First-principles data

gaseous ScCl3(NCMe)⁺ (doublet, cation of: (acetonitrile)trichloroscandium) was studied in ωB97X-D3(BJ), where its widest angle at scandium between Sc–Cl and Sc–N bonds equals 115 °.